## hydroxylated ZrO₂(1̄11) of the monoclinic phase, with 2.3 terminal and 2.3 bridging OH groups and 2.3 H₂O per nm², reaction O-H* + MoO2Cl2 → O-MoO2Cl* + HCl (first ligand exchange), simulation cell of area 1.33 nm²
r2SCAN+rVV10 results
remark: other bonds change too
length of the new Mo-O bond in the product: 1.80 Å